Calculated properties

compound  symmetry  case  method  remark  result
ordered Hf0.5Zr0.5O2  P21, monoclinic  In_Hf center, ordered alloy  r²SCAN  -  unpaired electrons (charge +1) 0.0; unpaired electrons (charge 0) 1; unpaired electrons (charge -1) 0.0
Pb  Fm-3m, cubic  cell and coordinates from the r²SCAN meta-GGA  LAK  -  product ρλ of resistivity and mean free path (constant mean free path) 8.28 ×10⁻¹⁶ Ω m²
GeOCl → GeO + Cl (gas phase)  -  -  r2SCAN-D4//ωB97X-D3(BJ)  not checked against measurements  bond dissociation energy at 0 K 1.70 eV
Be–Al pair (neutral atoms, isolated)  -  lowest-energy spin-unrestricted solution found  scalar-relativistic r2SCAN  -  expectation value of S² (0.05 Å apart) 0.76; expectation value of S² (0.07 Å apart) 0.76; expectation value of S² (0.1 Å apart) 0.76; expectation value of S² (0.125 Å apart) 0.76; expectation value of S² (0.15 Å apart) 0.76; expectation value of S² (0.2 Å apart) 0.76
dissociative ionization of gaseous SnOCl2 into SnCl2 + O⁺ + 2 e⁻ by electron impact  -  -  B2GP-PLYP-D3(BJ)//ωB97X-D3(BJ)  not checked against measurements  thermochemical threshold energy at 0 K 15.91 eV
Mo3Al intermetallic  Pm-3n, cubic  bound O–vacancy pair, with the vacancy on the Mo site,, O adjacent to 1 Al and 3 Mo, including the cost of creating the Mo vacancy, relative to gas-phase O2 and pure molybdenum  r²SCAN  not checked against measurements  solution energy (without zero-point energy) 1.12 eV; solution energy (with zero-point energy) 1.14 eV
diamond cubic Si  -  Zn_Si–Sn_Si, charge -2, atom: Sn with 1 Zn at 2.52 Å and 3 Si at 2.54 Å, part of the defect  HSE06 ΔSCF on r2SCAN geometries  such values missed their lab check, which had only other elements; one k-point can split like atoms by about 0.3 eV  core-level Sn 3d binding-energy shift (relative to Sn on Si's site at charge 0) -1.20 eV
clean Cu(111)  -  N atom (in C2H6N; bonded to 2 C, and to 2 Cu of the surface) of the adsorbed product of the step SiMe3(NMe2) → SiMe3* + NMe2*, adsorbed at an areal density of 1.14/nm²  r2SCAN ΔSCF on r2SCAN+rVV10 geometries  its lab check passed, but had no case like this; the product may have lower forms  core-level N 1s binding energy (from the Fermi level, calibrated to one measured line) 397.62 eV
ZrCl4 on the bare TiN(100) surface  -  undissociated, 0.86 molecules/nm²  r2SCAN+rVV10  -  deformation energy of the surface 0.83 eV; deformation energy of the adsorbate 2.55 eV; interaction energy of the deformed adsorbate and surface -7.25 eV; nonlocal dispersion term of the adsorption energy -0.71 eV; zero-point energy change on adsorption 0.04 eV; highest harmonic wavenumber of the adsorbate 329 cm-1
non-crystalline In–Ga–Zn oxide with [In]:[Ga]:[Zn] = 1:2:1  -  O atom (neighbours Ga at 1.84 Å (which has 4 O), Ga at 1.86 Å (4 O), Zn at 1.89 Å (4 O); 2.48 Å from the defect) at an O vacancy (charge +2; the missing O was bonded to 3 Ga; nearest metals Ga at 2.5 Å, Ga at 2.7 Å, Ga at 3.3 Å, Zn at 3.3 Å and Zn at 3.4 Å), spectral broadening 1 eV, measured ZnO peak used as the energy calibration standard  r2SCAN with a full core hole  such values missed their lab check; a learned potential made the glass; includes a lasting rearrangement of the glass  onset of the O K-edge absorption (where the cross-section reaches 0.25 Mb) 532.93 eV; centroid of the O K-edge absorption (over 528 to 548 eV) 538.86 eV; peak energy of the O K-edge absorption (1st of 2 peaks) 535.4 eV; peak energy of the O K-edge absorption (2nd of 2 peaks) 538.3 eV
elementary step RuF5* + AlH3* → AlH3F* + RuF4* on Al-terminated RuAl(100)  -  -  rev-vdW-DF2  this method puts whole depositions too far uphill  reaction energy (each species adsorbed separately) -2.38 eV
Ti5Si3  P63/mcm  interstitial Si  r2SCAN + defect scattering theory  not checked against measurements; only the initial slope, as a whole at.% may add far less  residual resistivity in the dilute limit (averaged over directions) 47.9 μΩ cm per at.%; residual resistivity in the dilute limit (along a) 63.0 μΩ cm per at.%; residual resistivity in the dilute limit (along c) 17.9 μΩ cm per at.%
clean Mo(110)  -  reaction AcOH → C2H3O* + O* + H* (in which further bonds part too; AcOH = acetic acid), 1.12 nm² supercell  r2SCAN+rVV10  this method missed its lab check on barriers; the adsorbed molecule has a nearly broken bond  activation barrier (from the adsorbed state) 0.53 eV
Al3Sc  Pm-3m  Cl trapped at a vacancy of Al, Cl next to 8 Al and 4 Sc, including the vacancy's formation, Cl taken from HCl with release of H2, removed Al referred to the pure element  r²SCAN  not checked against measurements  solution energy (without zero-point energy) 2.44 eV; solution energy (with zero-point energy) 2.40 eV
C-substituted HfO2 with the tetragonal P42/nmc structure and an C cation fraction of 3.12%  -  zero pressure, one Hf31CO64 SQS  r²SCAN  not checked against measurements; the tetragonal cell is distorted, and is tetragonal only on average  shortest edge of the pseudocubic cell 5.058 Å; middle edge of the pseudocubic cell 5.090 Å; longest edge of the pseudocubic cell 5.214 Å
gaseous Pt(CO)2(NCMe)⁺  -  doublet, cation of: (acetonitrile)dicarbonylplatinum  ωB97X-D3(BJ)  -  highest Hirshfeld spin population on one carbonyl ligand 0.12; Hirshfeld spin population on the acetonitrile ligand 0.06
surface reaction RuCl2(CO)3(ads) + B(ads) → RuCl(CO)3(ads) + BCl(ads) on Ru(0001)  -  -  optB88-vdW//rev-vdW-DF2  this method puts whole depositions too far uphill  reaction energy (each species adsorbed separately) -0.51 eV
interstitial molecular H2 in amorphous indium gallium oxide (In:Ga = 1:1)  -  mean for sites next to voids, Fermi energy at the conduction band edge, with respect to gaseous H2  r²SCAN  a learned potential made the glass; not checked against measurements  formation energy (charge 0, where H2 stays whole) 0.19 eV
Sc_Ga + V_N complex at the (10-10)-plane 180° domain wall in wurtzite GaN  -  IDB* zigzag inversion boundary, net charge +1 on the defect, crystal coordinates (0.333, 0.667, 0) and (-0.333, 0.333, 0) in the non-polar parent cell, defect density on the wall 1 per 99 Å², wall moving as a whole flat front  PBEsol on r2SCAN+rVV10 geometries  not checked against measurements; uncorrected for its images' field, which can attract the wall  highest overall climb for the wall to pass the defect (easier direction) 3.687 eV; highest overall climb for the wall to pass the defect (harder direction) 3.698 eV
NiSi  Pnma  MnP-type structure, axes b < a < c, in tension along [011], other stresses relaxed  r²SCAN  this method missed its lab check; the structure may change to another form before the highest stress; the functionals may not fail in the same way; not well converged with the k-mesh, so an early peak may not be real; the crystal gives way abruptly  ideal tensile strength (first peak of the true stress) 17.3 GPa
Se vacancy in free-standing puckered monolayer GeSe  -  -  dielectric-dependent range-separated hybrid r2SCAN  -  most stable charge with Fermi level in mid gap 0.00 e; highest stable charge 1 e; lowest stable charge -2 e
gallium phosphide (GaP)  F-43m, cubic  APB on (110), offset in-plane from the ideal structure, fixed normal stress giving 3% compressive strain along the normal, incl. work against it  HSE06 on r2SCAN geometries  not checked against measurements  fault energy 600 mJ/m²
gaseous CoCp(CO)(PH3)  -  name: carbonyl(cyclopentadienyl)(phosphine)cobalt  ωB97M-V//ωB97X-D3(BJ)  not checked against measurements; the double hybrid and the other functionals disagree  vertical ionization energy 6.56 eV; adiabatic ionization energy 6.13 eV
zinc-blende ZnTe  -  Ti_i center  DD-RSH-CAM  a lower state may be missing; this method missed its lab check on levels  emission width at 300 K (electron capture at charge +2) 0.22 eV
water-solvated [Cu(C2H4N4)(OH)] complex  -  linear, singlet, ligand bound by 1 ring N, protonated at ring N; ligand, in any protonation state: 3-amino-1,2,4-triazole  ωB97M-V/SMD//B3LYP-D4 with no outer waters  -  HOMO energy -8.919 eV; LUMO energy (may be a diffuse state) 0.830 eV; continuum solvation energy -121.5 kJ/mol; dipole moment 11.74 D
formation of Rh(PF3)2 and SiH3Cl from RhCl(PF3)2 and SiH3 via gas-phase abstraction  -  -  r2SCAN-D4//ωB97X-D3(BJ)  the same calculation in ωB97M-V missed its lab check on activation energies; the saddle lies below the separated products; part of the path wasn't followed, so the barrier may be higher  transition-state enthalpy at 298 K (relative to the separated reactants, doublet path) -142.5 kJ/mol
(101) surface of α-cristobalite SiO2 with a single-silanol density of 4.9 nm⁻²  -  F atom (in CF2; bonded to C; one of 2 alike) of reacted CF2 (turned into CHF2O (with OH from the slab, on Si)), adsorbed at an areal density of 0.61/nm²  r2SCAN+rVV10  other products may be lower  bond length F-C 1.37 Å; height above the adsorbate-free surface's top heavy atom 0.9 Å
Si(001) with an overlayer of SiO2 (model 2)  -  O atom (bonded to 2 Si at 1.62 to 1.64 Å with an angle of 130°; 2.6 Å from the defect's centre; 0.2 Å into the Si from the interface) at interstitial H (charge 0; spin moment 1 μB; 1.9 Å into the Si from the interface) in a stack  HSE  one small model of the interface  intrinsic-atomic-orbital (IAO) charge of O (ground state) -0.91 e
dissociative ionization of gaseous RuClBr3 into RuClBr2 + Br⁺ + 2 e⁻ by electron impact  -  -  CCSD(T)//ωB97X-D3(BJ)  not checked against measurements; some of this molecule's thresholds have a large triples correction  thermochemical threshold energy at 0 K 13.66 eV
the gas-phase reaction Mo(CO)3 → Mo(CO)2 + CO  -  -  a collision-limit estimate on r2SCAN-D4//PBE0-D3(BJ)  not checked against measurements  log10 of an upper bound on the high-pressure rate constant in s⁻¹ (200 °C) -11.3; log10 of an upper bound on the high-pressure rate constant in s⁻¹ (300 °C) -6.1; log10 of an upper bound on the high-pressure rate constant in s⁻¹ (400 °C) -2.4
C  Fd-3m, cubic  Te_C center, q = -1, spin 1/2, with off-center relaxation of Te, defects at 1×10²⁶ m⁻³, phonon-electron scattering omitted  HSE06 (partly with r2SCAN force constants) + T-matrix and Boltzmann transport  the same calculation in r2SCAN missed its lab check on dopants that give free carriers; leaves out scattering by the defect's spin or reorientation; from a small supercell, whose images affect the defect strongly  mean phonon-defect scattering rate (4 THz) 11 ns⁻¹; mean phonon-defect scattering rate (6 THz) 340 ns⁻¹; mean phonon-defect scattering rate (8 THz) 630 ns⁻¹; mean phonon-defect scattering rate (12 THz) 150 ns⁻¹; mean phonon-defect scattering rate (16 THz) 210 ns⁻¹; mean phonon-defect scattering rate (24 THz) 200 ns⁻¹
hydrogenated a-SiCN containing 21 atom % H (Si46N32C26H28 supercell)  -  reaction Si-C + NH3 → Si-NH2 + H-C of one molecule with one Si-C bond, typical-bond average, N = 3  r2SCAN+rVV10  this method missed its lab check on reaction energies; the glass is a bond-switching model; this glass's gap and easiest reactions may be those of defects; many such bonds gave no path  reaction energy (from the free gas and the empty glass, negative if favourable) 0.43 eV